Task: estimate the PBE+D3(BJ) result for TlGaSeTe in #160.
Answer: unit cell dimension a 4.096 Å, c-axis length 24.75 Å, density ρ 6.659 g/cm^3, avg. NN distance rNN 2.664 Å and average nearest-neighbor distance around Ga (CN = 4) 2.590 Å

Task: estimate the r²SCAN result for NiSn in P63/mmc.
Answer: density of states within about 0.4 eV of the Fermi energy 0.485 states/eV per atom

Task: estimate the GGA-PBEsol result for In3AlP4 in Cm.
Answer: average nearest-neighbor distance around P (CN = 4) 2.501 Å

Task: estimate the r2SCAN+rVV10 result for a sheet of Bi2Te2S (two layers, parallel, Te over S).
Answer: computed band-gap energy 0.88 eV

Q: What does GGA-PBEsol give for ordered Sr0.5Ca0.5H2 in #129 (2 + 2 superlattice)?
A: The formation enthalpy is -0.55 eV per atom.

Task: estimate the LDA result for TaWN in #166 (2 + 2 superlattice).
Answer: density of states within about 0.4 eV of the Fermi energy 0.487 states/eV per atom

Q: What does GGA-PBE give for CoRh in #123 (3 + 3 superlattice)?
A: The magnetization M is 0.90 μB per atom.

Q: What does PBEsol+D3(BJ) give for Yb2RbTlS2Se2 in R3m (1 + 1 superlattice) (remark: doubtful: it includes the strain energy of another functional's geometry)?
A: The formation enthalpy is -1.29 eV per atom.

Q: What does vdW-DF-cx give for TaNbC in P3m1?
A: The density of states within about 0.4 eV of the Fermi energy is 0.392 states/eV per atom.

Task: estimate the GGA-PBE result for CdHgTe2 in P2 (2 + 2 superlattice).
Answer: cell volume per atom 32.8 Å³/atom

Q: What does GGA-PBEsol give for Bi2ScAlO6 in #160 (2 + 2 superlattice)?
A: The formation enthalpy is -2.29 eV per atom.

Task: estimate the LAK result for a sheet of InGaS2 (remark: doubtful).
Answer: electron affinity χ 4.15 eV

Q: What does LDA give for a sheet of indium(II) telluride (two layers, parallel, Te over a hollow) (remark: doubtful)?
A: The ionization potential (IP) is 5.01 eV.

Q: What does GGA-PBE give for TaAsP in #10 (1 + 1 superlattice)?
A: The cell volume per atom is 17.2 Å³/atom.

Q: What does HSE06@PBE give for a sheet of InSe (two layers, turned 180°, Se over a hollow)?
A: The electron affinity χ is 4.40 eV.

Task: estimate the HSEsol result for a sheet of platinum(IV) selenide (two layers, turned 180°, Se over a deeper Se).
Answer: computed direct gap Eg,dir 1.554 eV

Task: estimate the GGA-PBEsol result for Be2Fe2CoNiSi2 in #115 (2 + 2 superlattice).
Answer: density of states within about 0.4 eV of the Fermi energy 0.391 states/eV per atom

Task: estimate the rev-vdW-DF2 result for ordered NbS0.5Se0.5Te in #156.
Answer: density ρ 6.416 g/cm^3, avg. NN distance rNN 2.630 Å, unit cell dimension a 3.527 Å, c-axis length 13.26 Å and average nearest-neighbor distance around Nb (CN = 6) 2.676 Å

Q: What does LDA give for WFe2Al in #225?
A: The magnetization M is 0.20 μB per atom.

Q: What does rVV10 give for a sheet of GeBi2SeTe3 (two layers, turned 180°, Se over a deeper Te) (remark: doubtful)?
A: The workfunction is 4.22 eV.

Q: What does LAK give for Fe2PdNi in #123 (remark: doubtful: it includes the strain energy of another functional's geometry)?
A: The formation enthalpy is -0.01 eV per atom.

Q: What does LDA give for a sheet of NbSSe (two layers, turned 180°, Se over S) (remark: doubtful)?
A: The workfunction is 6.06 eV.

Task: estimate the GFN1-xTB (tight binding) result for ordered Al0.5Ga0.5P in #115 (2 + 2 superlattice).
Answer: Debye temperature from elastic constants 419.2 K

Task: estimate the GGA-PBEsol result for ScAg2Mg in #225.
Answer: density of states within about 0.4 eV of the Fermi energy 0.642 states/eV per atom

Q: What does GGA-PBEsol give for caesium peroxide in #71?
A: The electron effective mass is 0.56 m₀.

Task: estimate the PBE+D3(BJ) result for a sheet of Bi2Se2Te (two layers, turned 180°, Se over Se).
Answer: unit cell dimension a 4.195 Å, avg. NN distance rNN 2.939 Å, thickness between the outermost atoms 18.19 Å and centre-to-centre interlayer spacing 10.87 Å

Task: estimate the GGA-PBE result for HfMoCN in #164 (4 + 4 superlattice).
Answer: cell volume per atom 11.5 Å³/atom

Q: What does PET-OMat-S (machine-learned potential) give for CoAg in #187?
A: The cell volume per atom is 14.6 Å³/atom.

Task: estimate the SevenNet-l3i5 (machine-learned potential) result for Na6ZnAlSn in #8 (1 + 1 superlattice).
Answer: GH 4.39 GPa, Young's modulus (Voigt–Reuss–Hill average) 12.11 GPa, largest normal-mode wavenumber at the simulation cell's Brillouin-zone center 268.8 cm-1, Poisson's ratio (Hill) 0.380, polycrystalline P-wave velocity 3.161 km/s and vt (polycrystal) 1.390 km/s

Q: What does PET-OMAD-S (machine-learned potential) give for CaLaBi in I4/mmm (1 + 1 superlattice)?
A: The formation enthalpy is -0.72 eV per atom.

Q: What does GGA-PBEsol give for TiNbRu2 in #123?
A: The density of states within about 0.4 eV of the Fermi energy is 0.730 states/eV per atom.

Q: What does GGA-PBEsol give for V2TaTiC4 in P2/c (2 + 2 superlattice) (remark: doubtful: it includes the strain energy of another functional's geometry)?
A: The formation enthalpy is -0.71 eV per atom.